First-principles data

We ran DFT (r2SCAN) on Ta at the Σ13 (510) symmetric tilt grain boundary about [001] in fcc Cu (Cu substitutional site, 1.9 Å off the boundary plane, 1 solute/0.98 nm²) (remark: this method missed its lab check) and found that its segregation energy ΔE_seg from a bulk Cu substitutional site (negative if bound) is -0.31 eV.
When the fluorine-silicon pair (F_O–Si_Hf) in zircon-type HfSiO4 (charge +2, spin 1/2, about C1 symmetry, nucleus: Si with 4 O at 1.57 to 1.67 Å, 1.67 Å from the atom with the most spin) is calculated with hybrid DFT (HSE06), the net unpaired spin inside the atomic Voronoi polyhedron is -0.014 electrons, the s-projected spin magnetization within the atom's PAW sphere is -0.003 electrons, the net p-electron spin within the atom's projector augmented-wave sphere is -0.010 electrons and the d-projected spin magnetization within the atom's PAW sphere is -0.005 electrons.
When S on O's site in alpha-Ga2O3 in R-3c (neutral) is calculated with DFT (r2SCAN), the S-Ga bond length (2 nearest Ga atoms) is 2.16 angstrom, the harmonic sulfur–gallium stretch constant for the 2 closest gallium atoms is 12.3 eV/Å², the sulfur–gallium separation for the 3rd to 4th closest neighbouring gallium atoms is 2.26 angstrom and the k_stretch(S–Ga) for the 3rd–4th nearest Ga is 8.1 eV/Å².
When the reaction H2S → SH* + H* (dissociative adsorption) on adsorbate-free InP(110) (1.47 nm² surface cell) is calculated with RPBE//r²SCAN+rVV10 (remark: not checked against measurements), the reactant adsorption energy (negative if bound) is -0.33 eV and the energy of the product relative to the separated reactants is -0.61 eV.
When BN in the cubic F-43m structure with 6.25% of the B atoms replaced by Mg (5.3×10²¹ cm⁻³) (neutral dopants in a periodic supercell, undoped r2SCAN lattice parameters, without SOC) is calculated with HSE06 on r²SCAN geometries (remark: not checked against measurements; the band is ill-defined at some k-points), the band-unfolding weight on the Fermi surface is 51 %, the magnesium admixture in the band at the Fermi energy is 4.0 % and the replaced-atom character of the undoped band at the Fermi surface is 1.1 %.
When an O atom (neighbours Zn at 1.97 Å (which has 4 O), Zn at 2.04 Å (4 O), In at 2.09 Å (5 O), In at 2.33 Å (6 O); 2.45 Å from the defect) at an O vacancy (charge 0; the missing O was bonded to 1 Ga and 3 Zn; nearest metals Ga at 1.4 Å, Zn at 1.7 Å, Zn at 1.8 Å, Zn at 2.5 Å and Zn at 3.5 Å) in a-InGaZnO (In:Ga:Zn = 1:3:6) (1 eV smearing, energy calibration from the experimental ZnO peak position) is calculated with r²SCAN with a full core hole (remark: such values missed their lab check; a learned potential made the glass), the photon energy at which the O K-edge absorption cross section first reaches 0.25 Mb is 531.57 eV, the O K-edge XAS centroid (528–548 eV) is 538.46 eV, the energy of the 1st of 3 peaks in the oxygen K-edge X-ray absorption spectrum is 533.3 eV, the E_peak (O K-edge XAS, 2nd of 3 peaks) is 538.8 eV and the O K-edge XANES peak position (peak 3 of 3) is 541.4 eV.
We ran rev-vdW-DF2 on atomic Cl adsorbed on Si-terminated CoSi2(111) precovered with 9.0 Cl per nm² (1.12 nm² cell) (remark: the surface itself rearranges; the layer rearranges into a higher form than its reference, and a lower one may exist; may include a further rebuilding of the surface) and found that its net charge of the adsorbed species by Bader analysis is -0.69 e, its Δφ on adsorption is -0.15 eV and its highest harmonic wavenumber of the adsorbate is 328 1/cm.
We ran HISS on a Si vacancy near the interface of SiO2 on 4H-SiC(1-100) (2.8 Å into the 4H-SiC from interface 1, at a site bonded to 4 C) (remark: one site in one model; the same calculation in HSE06 missed its lab check) and found that its defect effective U parameter centered on charge state -2 is 0.58 eV and its defect effective U parameter centered on charge state -3 is 0.71 eV.
We ran rev-vdW-DF2 on an adsorbed Pd monomer on ML 1T-PtSe2 (remark: the same calculation in r2SCAN+rVV10 missed its lab check on barriers) and found that its E_d (hopping, easiest direction) is 0.188 eV.
When w-BeO:Zn with Zn at 25% of cation sites (fully relaxed, one Be36Zn12O48 SQS, uniform switching through the layered hexagonal (P6_3/mmc) structure) is calculated with DFT (PBEsol) (remark: the same calculation in r2SCAN+rVV10 missed its lab check; real films switch at far lower fields), the intrinsic switching field from the maximum slope of the energy path, forward is 39.3 MV/cm and the homogeneous-switching coercive field from the path's steepest slope, backward is 38.1 MV/cm.
We ran LAK on r²SCAN geometries on a Zn atom (bonded to 4 O; 2.98 Å from the defect) at an O vacancy holding two H (charge +2; as one H on metal and a hydroxyl; the missing O was bonded to 1 In, 1 Ga and 2 Zn; nearest metals Zn at 2.0 Å, Zn at 2.0 Å, In at 2.2 Å, Ga at 2.4 Å and Zn at 3.4 Å) in a-InGaZnO (In:Ga:Zn = 1:1:2) (remark: such values missed their lab check; a learned potential made the glass) and found that its ⁶⁷Zn NQCC (C_Q) is -18.0 MHz.
We ran DD-PBE0 on HSE06 geometries on B on Mg's site next to B on Mg's site in MgO in Fm-3m (charge -1, spin 1/2, about C2v symmetry, nucleus: O with 5 Mg at 1.91 to 2.06 Å, 2.54 Å from the atom with the most spin, mean of 2 alike) and found that its isotropic part of the ¹⁷O hyperfine tensor is -105 MHz, its A_dip(¹⁷O) (A∥ = A_iso + 2A_dip) is -12.2 MHz, its C_Q(¹⁷O) is 2.29 MHz and its net unpaired spin inside the atomic Voronoi polyhedron is 0.081 electrons.
We ran r²SCAN with a full core hole on an O atom (neighbours Ga at 1.84 Å (which has 4 O), Ga at 1.86 Å (4 O), Ga at 2.16 Å (5 O), Zn at 2.29 Å (5 O)) in non-crystalline Ga-Zn oxide of metal composition Ga:Zn = 5:1 (undefected host, quenched structure no. 2, broadening width 1 eV, energies corrected to reproduce the experimental peak in ZnO) (remark: such values missed their lab check; a learned potential made the glass) and found that its photon energy at which the O K-edge absorption cross section first reaches 0.25 Mb is 532.91 eV, its O K-edge XAS centroid (528–548 eV) is 538.53 eV, its energy of the 1st of 2 peaks in the oxygen K-edge X-ray absorption spectrum is 534.8 eV and its E_peak (O K-edge XAS, 2nd of 2 peaks) is 541.3 eV.
When the elementary step CHCHCH* + * → C2H2* + CH* on Pt(111) is calculated with harmonic transition-state theory on rev-vdW-DF2 (remark: this method missed its lab check on barriers), the decadic logarithm of the forward rate coefficient in s⁻¹ at 200 °C is 2.3, the decadic logarithm of the forward rate coefficient in s⁻¹ at 300 °C is 4.3, the decadic logarithm of the forward rate coefficient in s⁻¹ at 400 °C is 5.6 and the log10 of the reverse reaction rate per site in s⁻¹ at unit coverages and 300 °C is -0.2.
When a surface Ti atom (bonded to 6 O, and to O of the adsorbate; 3.9 Å below the adsorbate-free surface's top heavy atom) beside adsorbed atomic O on hydroxylated anatase TiO2(001), with 4.7 terminal OH per nm² (coverage 0.78 per nm²) is calculated with r²SCAN ΔSCF on r²SCAN+rVV10 geometries (remark: the real surface's full reconstruction is left out; its calibration, in a metal, may not carry over; a bond of the surface opens; less sure for a transition metal in a compound), the E_B(Ti 2p3/2) (adsorbate-free surface E_vac = 0, calibrated to one experimental line) is 463.43 eV.
We ran harmonic transition-state theory on r²SCAN+rVV10//rev-vdW-DF2 on the reaction CH2NH* → CH2N* + H* on Sc/Si-terminated ScSi(010) (axes c < a < b) (remark: the same calculation in rev-vdW-DF2 missed its lab check on barriers) and found that its decadic logarithm of the forward rate coefficient in s⁻¹ at 200 °C is 2.0, its decadic logarithm of the forward rate coefficient in s⁻¹ at 300 °C is 3.9, its decadic logarithm of the forward rate coefficient in s⁻¹ at 400 °C is 5.3, its log10 of the reverse reaction rate per site in s⁻¹ at unit coverages and 300 °C is 1.4 and its log10 of the reactive sticking probability at 300 °C is 0.0.
We ran DFT (r2SCAN) on the oxygen-oxygen pair (O_As–O_As) in zinc-blende AlAs in No. 216 (charge state +2) and found that its QTAIM charge of a single Al atom 1.2 Å away from the defect centre is 2.20 e, its avg. Bader charge (4 Al sites, 2.7 Å from defect center) is 2.08 e, its avg. Bader charge (2 As sites, 3.1 Å from defect center) is -1.98 e, its avg. Bader charge (2 As sites, 3.5 Å from defect center) is -1.95 e, its avg. Bader charge (3 As sites, 4.3 Å from defect center) is -1.96 e and its avg. Bader charge (2 Al sites, 5.0 Å from defect center) is 1.90 e.
We ran DFT (r2SCAN) on an O vacancy near the interface of HfO2/SiO2 on Si(001) (model 2) (4.6 Å into the amorphous HfO2 from interface 3, the second interface of SiO2 with HfO2, at a site bonded to 3 Hf, Fermi level at the VBM of Si, against O2 molecules) (remark: one site in one model; not converged with the cell's size; not checked against measurements) and found that its E^f (q = +1) is 6.01 eV.
When the etch step CCl4(g) → CCl3 (near the surface, with no covalent bond to it) + Cl (on 1 Al), with the surface's Al-O formed, where the CCl3 is held as a cation (CCl4 breaking its C-Cl bond) on pristine amorphous Al2O3 (1.11 nm² surface cell) is calculated with HSE06-D3(BJ)//r²SCAN+rVV10 (remark: one patch of a glass that a learned potential made), the calculated electronic gap of the starting thin slab model, counting surface states is 5.36 eV, the vacuum-aligned HOMO level of the starting slab is -8.05 eV, the slab conduction band minimum (CBM) including surface states, relative to vacuum, before reaction is -2.69 eV, the calculated E_g of the thin slab at the TS, surface states included is 2.36 eV and the calculated band gap of the thin slab with adsorbed products, including surface states is 1.83 eV.
When initially bare Si0.5Ge0.5(100), with buckled dimers (p(2×2)), after adsorbing 3.3 H per nm² (1.23 nm² cell) is calculated with r²SCAN+rVV10 (remark: one random arrangement of the alloy), the Q_Bader (mean) of added H bound to 1 Ge is -0.30 e and the mean length of the H-Ge bonds formed by added H with Ge coordination number 1 is 1.536 angstrom.
When charge-compensated Al-doped tetragonal ZrO2 (P42/nmc) with Al on 12.5% of cation sites and vacancies on 3.12% of O sites (lattice-matched to the polar phase's (111) plane under -2% biaxial strain, own minimum-energy orientation, cation disorder from a single Zr28Al4O62 SQS) is calculated with r²SCAN+rVV10 (remark: not checked against measurements; the tetragonal cell is distorted, and is tetragonal only on average), the smallest pseudocubic lattice constant is 5.037 angstrom, the median of the three pseudocubic lattice parameters is 5.074 angstrom and the largest pseudocubic lattice parameter is 5.147 angstrom.
When selenium at the nitrogen position (Se_N) in 2H-AlN (spin magnetic moments of 0 and 1 μB in charge states +1 and 0, respectively) is calculated with HISS (remark: such values missed their lab check), the reorganization energy in charge state +1, from the optimized geometry of charge state 0 is 1.49 eV, the Huang-Rhys parameter for charge state +1, from the relaxed geometry of charge state 0 is 27, the effective phonon energy ħΩ in charge state +1, along the +1/0 configuration coordinate is 51 meV, the effective phonon energy ħΩ in charge state 0, along the +1/0 configuration coordinate is 53 meV and the emission bandwidth at 0 K for hole capture by a center of charge 0 is 0.70 eV.
When an added Ti atom in a-W39Si23N38 (initially placed in the largest voids and relaxed, averaged over sites) is calculated with RPBE on r²SCAN geometries (remark: the same calculation in r2SCAN missed its lab check; a learned potential made the glass; an estimate, as the glass settled further at some sites; the glass settled further at some sites; single hops understate the barrier to diffusion), the E_sol at the TS of the minimum-barrier hop (vs. bulk Ti) is 0.26 eV.
When Pt_Hf in a-Hf41Si11N48 (unweighted average over sites) is calculated with DFT (r2SCAN) (remark: a learned potential made the glass), the q_Bader(Pt) is -0.52 e, the volume of the Bader basin of Pt is 21.9 Å^3, the atomic magnetic moment of Pt is 0 Bohr magnetons and the distance from Pt to its nearest neighbor is 2.12 angstrom.
When a Cl atom (bonded to Sn, and to Ti of the surface; one of 4 alike) of intact adsorbed SnCl4 on clean (100) surface of TiN (adsorbate coverage of 0.86 per nm²) is calculated with r²SCAN+rVV10, the d(Cl–Sn) is 2.64 angstrom, the Cl–Ti bond length to the surface is 2.51 angstrom and the Δz above the uppermost heavy atom of the adsorbate-free surface is 2.5 angstrom.
When the reaction Si(CH3)3(OC(CH3)(CHC(CH3)(O)))* → acac* + Si(CH3)3* on Co(0001) (acac: acetylacetonate) is calculated with r²SCAN+rVV10//rev-vdW-DF2 (remark: not checked against measurements), the Δ_rE for separately adsorbed species is -0.07 eV.
We ran r²SCAN+rVV10 on ferroelectric t-BaTiO3(001) (P4mm) between (001)-oriented platinum plates with no voltage across them (17 cation planes thick, ending in TiO2, fcc Pt strained to fit the film, abrupt single-domain model, with Sn in place of all the outermost cations at its top interface, polarized toward the top interface, reached by spontaneous reversal from the opposite polarity, at the interface that the polarization points toward) (remark: not checked against measurements) and found that its interlayer spacing between the last cation layer of the film and the first electrode layer is 2.17 angstrom, its out-of-plane buckling of the electrode's atomic layer adjacent to the film is 0.00 angstrom, its net Bader charge on the half of the electrode adjacent to the interface is -1.29 e/nm², its average Bader charge of the film's outermost O atoms is -1.22 e and its max. height of film O above the film's terminating cation layer is -0.47 angstrom.
When the band of the C-C stretch of CH bonded to two C and Rh (mixed with the bend of CH bonded to two C and Rh; the highest in wavenumber of 3 such; 2 modes per cell) at the reacting site after the step RuCp2 → Ru(C5H5)* + C5H5* on clean Rh(111) (cell area 1.0 nm²) is calculated with r²SCAN+rVV10 (remark: such values missed their lab check in r2SCAN+rVV10; the product may have lower forms), the ω_harm (lowest mode of the band) is 1285 1/cm and the max. harmonic freq. in the band is 1315 1/cm.
We ran DFT-LDA on an antiparallel bilayer of GaSe-type AlSe on PtSe2 midway between AbC AccA and AbC BaaB stacking (bottom-up stacking notation, uppercase anions, strained into a commensurate 1×1 cell) (remark: not checked against measurements) and found that its energy relative to AbC AccA stacking is 18.88 meV per unit cell, its vertical distance between the nearest atomic planes of adjacent layers is 3.120 angstrom and its change in electrostatic potential from the bottom vacuum to the top vacuum is 226.4 mV.
When vanadium at the boron position in zinc-blende BN (spin magnetic moments of 2 and 3 μB in charge states 0 and -1, respectively) is calculated with hybrid DFT (HSE06), the ε(0/-) − E_v is 5.45 eV and the E_c − ε(0/-) is 0.34 eV.
We ran RPBE//rev-vdW-DF2 on O atom transfer from adsorbed CH3CCHC(CH3)O to the Al-terminated NiAl(100) surface, leaving CH3CCHCCH3* (remark: not checked against measurements) and found that its Δ_rE for separately adsorbed species is -1.23 eV.
We ran DFT-LDA on the polar Pca2₁ phase of HfO2 with 3.12 cat.% Sr and 6.25 cat.% Ta (σ = 0, one Hf29Ta2SrO64 SQS supercell, coherent polarization reversal with polar/spacer layer exchange) (remark: not checked against measurements; the band's highest image may be no saddle; another path to the same state is lower) and found that its energy barrier to polarisation reversal, ΔE_b is 120.2 meV per formula unit.